First-principles data

* gaseous AlEt2Cl, name: chlorodiethylaluminium: B2GP-PLYP-D3(BJ)//ωB97X-D3(BJ) (remark: not checked against measurements) electron affinity E(optimized neutral) − E(optimized anion) 0.37 eV, vertical detachment energy of the anion 1.29 eV
* Ge:HfO₂ in the antipolar Pbca phase, 18.8 cation% Ge, stress-free, one quasi-random Hf26Ge6O64 cell: GGA-PBEsol (remark: not checked against measurements) minimum pseudocubic lattice parameter 4.959 angstrom, second-longest pseudocubic lattice parameter 5.023 angstrom, length of the longest pseudocubic cell edge 5.169 angstrom
* La₃Ni₄Ga₂ (C2/m), r2SCAN structure, axes b < c < a: r2SCAN + spin-orbit coupling + Boltzmann transport with a constant mean free path (remark: the same calculation in r2SCAN missed its lab check) apparent charge-carrier density from the modulus of the mean Hall constant at 295 K 4.09 ×10²² cm⁻³, Hall mobility μ_H at 295 K per nanometer of mean free path 0.821 cm2/V·s
* amorphous indium-gallium oxide (3:1 In:Ga), O atom (neighbours Ga at 1.89 Å (which has 4 O), In at 2.29 Å (5 O), In at 2.34 Å (5 O), In at 2.36 Å (6 O)), defect-free, quenched sample 2, 1 eV broadening, energy scale calibrated to ZnO's measured peak: r2SCAN with half a core hole (remark: not checked against measurements; a learned potential made the glass) absolute height of the 1st of 3 peaks in the oxygen K-edge absorption spectrum 1.12 Mb, cross section at the 2nd of 3 maxima in the O K-edge NEXAFS 0.97 Mb, O K-edge absorption cross section at the 3rd of 3 peaks 0.92 Mb
* HfO₂ in the tetragonal P42/nmc phase with 6.25% yttrium and 6.25% tantalum substitution on the cation sublattice, clamped to the polar phase's (001) plane at 0% biaxial strain, in its own lowest orientation, one quasi-random Hf28Y2Ta2O64 cell: r2SCAN+rVV10 (remark: not checked against measurements; the tetragonal cell is distorted, and is tetragonal only on average) minimum pseudocubic lattice parameter 5.030 angstrom, second-longest pseudocubic lattice parameter 5.077 angstrom, length of the longest pseudocubic cell edge 5.239 angstrom
* gas-phase reaction Sn(tBu)(NMe2)3 + H2O → Sn(tBu)(NMe2)2(OH) + HNMe2: PBE0-D3(BJ) (remark: not checked against measurements; the reactants first form a complex; the barrier from the reactants' complex may be much higher) Δ‡H (one step, 298 K, from separated reactants) -9.4 kJ/mol, entropy change from separated reactants to the transition state of one step (298 K, 1 bar) -168 J/(mol K)
* Hf₀.₅Zr₀.₅O₂ (Pca2₁) doped with Si at 6.25% of the cation sublattice, (111) film at 0% biaxial strain, one quasi-random Hf15Zr15Si2O64 cell, uniform polarization reversal with oxygen crossing the cation planes, through Pbcm: r²SCAN (remark: the same calculation in r2SCAN+rVV10 missed its lab check; real films switch at far lower fields) E_c,int from the path's maximum slope, forward direction 19.4 MV/cm, ideal coercive field from the steepest point of the switching energy profile, backward 19.8 MV/cm
* two-atom system of uncharged Cl and Tc in free space, lowest electronic state found, spin-unrestricted: scalar-relativistic ωB97M-V (remark: unlike r2SCAN's) net number of unpaired spins at a separation of 1.3 Å 0.00, net number of unpaired spins at a separation of 1.4 Å 2, net number of unpaired spins at a separation of 1.5 Å 2
* free-standing (101) slab of polar orthorhombic (Pca21) ZrO₂ with 6 cation layers, polar axis c, bare: one-shot HSE06 on r2SCAN+rVV10 orbitals and geometries (remark: this method missed its lab check; it may have no barrier to the lower form; only metastable; the k-mesh can miss a band edge) ionisation energy I from bulk E_v at the surface with positive bound charge 6.57 eV, ionisation potential from the bulk valence band maximum at the negatively polarised face 8.05 eV
* gas-phase reaction SiH2(NMe2)2 → Si(NMe2)2 + H2: ωB97M(2)//PBE0-D3(BJ) ΔrH(298 K) 132.4 kJ/mol
* gas-phase reaction SnMe3(NHtBu) → SnMe3 + NHtBu: a collision-limit estimate on PBE0-D3(BJ) (remark: not checked against measurements) log₁₀ of the upper-bound high-pressure-limit rate coefficient in s⁻¹ at 200 °C -11.8, log₁₀ of the upper-bound high-pressure-limit rate coefficient in s⁻¹ at 300 °C -6.3, log₁₀ of the upper-bound high-pressure-limit rate coefficient in s⁻¹ at 400 °C -2.4
* hydrogen interstitial near the heterointerface of an amorphous HfO₂ film on amorphous Al₂O₃, 0.8 Å into the amorphous Al2O3 from interface 2, bonded to 1 O at charge +1, bonded to 2 Hf at charge -1: HSE (remark: one site in one model) net spin magnetic moment in charge state -1 0.00 Bohr magnetons, shortest bond length of the H atom, to Hf, charge state -1 1.9 angstrom, IAO partial charge on H (charge state -1) -0.25 e
* bare C54-phase TiSi₂(001), surface Ti atom (bonded to 10 Si; 2.1 Å below the surface's top heavy atom; one of 4 alike): RPBE ΔSCF on r2SCAN+rVV10 geometries (remark: its lab check passed, but had no case like this; the thin slab distorts; the surface is metastable, as it has a lower form; its calibration, in a metal, may not carry over) Ti 2p3/2 core-level binding energy relative to E_F (calibrated against one experimental peak) 453.70 eV
* Al(CH₂CHCH₂)(N(CH₃)₂)* → Al(CH₂CHCH₂)* + N(CH₃)₂* on Al/Ir-terminated IrAl(110): rev-vdW-DF2 d_TS(Al-N), breaking bond 2.59 angstrom, magnitude of the imaginary frequency at the transition state in the rigid-slab approximation 174 cm-1, transition-state net Bader charge of the adsorbate 0.60 e, ΔZPE‡ (forward) -0.04 eV
* HfO₂ in the polar orthorhombic Pca2_1 phase, (111) film at +1% biaxial strain, uniform polarization reversal with the polar and spacer layers swapping roles: DFT-LDA (remark: the same calculation in r2SCAN+rVV10 missed its lab check; real films switch at far lower fields) E_c,int from the path's maximum slope, forward direction 20.1 MV/cm, ideal coercive field from the steepest point of the switching energy profile, backward 20.1 MV/cm
* WRh₃ (P6₃/mmc), r2SCAN structure: r2SCAN + spin-orbit coupling + Boltzmann transport with a constant mean free path (remark: the same calculation in r2SCAN missed its lab check) apparent charge-carrier density from the modulus of the mean Hall constant at 295 K 4.85 ×10²² cm⁻³, Hall mobility μ_H at 295 K per nanometer of mean free path 1.23 cm2/V·s
* Cl_O in a-Ga₂O₃: r²SCAN (remark: a learned potential made the glass; not checked against measurements) O vacancy filling energy standard deviation across sites (½Cl₂ as the source, initial charge 0, final charge +1, Fermi energy at the CBM) 0.64 eV, O vacancy filling energy standard deviation across sites (½Cl₂ as the source, initial charge +2, final charge +1, Fermi energy at the CBM) 0.96 eV
* Mo(CH₃C(O)CHC(CH₂)O)* → Mo* + CH₃C(O)CHC(CH₂)O* on Mo(321): harmonic transition-state theory on r2SCAN+rVV10//rev-vdW-DF2 (remark: the same calculation in rev-vdW-DF2 missed its lab check on barriers) log10(k_f/s⁻¹) at 200 °C 4.2, log10(k_f/s⁻¹) at 300 °C 5.6, log10(k_f/s⁻¹) at 400 °C 6.7, log10(k_rev/s⁻¹) at 300 °C, per site at unit coverages 6.4
* α-cristobalite SiO₂(101) surface with 4.9 single silanol groups per nm², Al atom (bonded to 3 Cl, and to O of the surface) of intact adsorbed AlCl3, coverage 0.61 per nm²: HSE06 ΔSCF on r2SCAN+rVV10 geometries (remark: not checked against measurements) Al 2p3/2 binding energy shift relative to Al bonded to 3 Cl in gas-phase AlCl₃ -1.61 eV
* reaction WOS₂(g) + e⁻ → WS₂⁺(g) + O⁻(g) + e⁻: PBE0-D3(BJ)//ωB97X-D3(BJ) (remark: not checked against measurements) thermodynamic threshold energy at 0 K 13.07 eV
* gas-phase reaction SiHMe3 + HF → SiMe3F + H2: r2SCAN-D4//PBE0-D3(BJ) ΔrH(298 K) -147.8 kJ/mol
* amorphous indium-zinc oxide (1:2 In:Zn), O atom (bonded to 4 Zn; 2.65 Å from the defect) at an O vacancy holding one H (charge -1; as H on metal; the missing O was bonded to 1 In and 3 Zn; nearest metals In at 1.9 Å, Zn at 1.9 Å, Zn at 2.3 Å, Zn at 2.4 Å and Zn at 3.6 Å): LAK on r2SCAN geometries (remark: such values missed their lab check; a learned potential made the glass; it may ionize in a larger cell; metals trap two of the electrons, and in HSE06 such forms are almost never as stable as charge +1) C_Q(¹⁷O) -2.40 MHz
* gas-phase reaction Ga(NEt2)3 → GaH(NEt2)2 + EtN=CHMe: ωB97M-V//PBE0-D3(BJ) (remark: not checked against measurements) enthalpy of activation at 298 K (one step) 164.0 kJ/mol, ΔG‡ (298 K, 1 bar), one step 167 kJ/mol, ΔG‡ (500 K, 1 bar), one step 169 kJ/mol, ΔG‡ (700 K, 1 bar), one step 170 kJ/mol
* the gas-phase dissociative ionization e⁻ + Ru(CO)2(N2) → Ru(CO)(N2)⁺ + CO + 2 e⁻: ωB97M-V//ωB97X-D3(BJ) (remark: not checked against measurements; unsure, as CCSD(T) disagrees) thermodynamic threshold energy at 0 K 8.79 eV